First-principles data

## C10H6CdN12 (I41/amd)
r²SCAN+rVV10 results
electric field gradient (EFG) Vzz at cadmium nuclei: 9.60 ×10²¹ V/m²
EFG asymmetry parameter η at the Cd site: 0.00

## CsRb2TlBr4 (P2/m, monoclinic)
r²SCAN+rVV10 results
electron effective mass for density of states calculations: 0.74 m_0
effective density of states in the conduction band at 300 K: 1.6e+19 cm⁻³
E_CB2 − E_CB1: 0.73 eV
hole eff. mass: 4.9 m_0
hole density-of-states effective mass: 8.9 m_0
valence band effective density of states Nv at 300 K: 6.7e+20 cm⁻³

## BaTeO3 (P2_1/m, monoclinic)
DFT-r2SCAN results
average Bader volume of Ba: 24.6 Å3
average Bader volume of Te: 18.4 Å3
average Bader volume of O: 16.9 Å3

## K2Al(IO3)6 (R-3, rhombohedral)
DFT-r2SCAN results
shortest I–O distance: 1.80 Å
shortest Al–O distance: 1.90 Å
shortest K–O distance: 2.84 Å

## Ga2Te3 (Imm2, orthorhombic)
r²SCAN+rVV10 shifted to the HSE06 gap results
calculated absorption onset relative to the band gap: 0.34 eV
direct absorption edge (α = 10 μm⁻¹): 2.44 eV
589 nm absorption coefficient due to k-conserving transitions: 3.3 per μm
theoretical maximum power conversion efficiency of a 0.5 μm thick solar cell from direct absorption: 21.1 %

## MnCu4 (I4/m, tetragonal)
DFT-r2SCAN results
μ_Mn: 3.83 μ_B
μ_Cu: 0.05 μ_B

## MnPt2Ga2 (Pmmn, orthorhombic)
DFT-r2SCAN results
electric field gradient (EFG) Vzz at manganese nuclei: 3.83 ×10²¹ V/m²
EFG asymmetry parameter η at the Mn site: 0.28
absolute value of eQV_zz/h at the manganese nucleus: 30.6 MHz
Mn NQR frequency ν_NQR (highest line): 9.03 MHz

## Mn6CoRh (P4/mmm, tetragonal)
DFT-r2SCAN results
Fermi-level density of states: 0.48 per eV per atom

## Sr2Pt5B4 (C2/m, monoclinic)
DFT-r2SCAN results
interband ε2 averaged over 800–2500 nm: 26

## DyYCu2O2Se2 (P4mm)
r²SCAN shifted to the HSE06 gap results
n⊥c (λ = 589 nm): 2.81
refractive index along the c axis at 589 nm: 2.67

## Ac2ONBr (I-4m2)
DFT-HSE06 results
calculated smallest valence-to-conduction band separation at the same k-point: 2.66 eV
calculated electronic band gap Eg with SOC included: 1.75 eV
calculated Eg^dir (with SOC): 2.61 eV

## Ti4CuInC2 (P-6m2, hexagonal)
DFT-r2SCAN results
magnetic moment: 0.1 μB per atom